First-principles data

[GGA-PBE] Co2NiB in Pnma: volume = 9.4 Å³/atom
[DFT-LDA] Ti2NbN3 in C2/m, C2/m order with 50% unlike pairs: volume = 9.5 Å³/atom
[r2SCAN meta-GGA] orthorhombic Co4NbTi in Pmma (remark: doubtful): volume = 12.7 Å³/atom
[DFT-LDA] orthorhombic CoPd5Sn2 in Pmm2, pressure: 2.5 GPa: density of states at the Fermi level = 0.769 states/eV per atom, spin polarisation near the Fermi level = -49.65 %, largest spin moment on one atom = 1.479 μB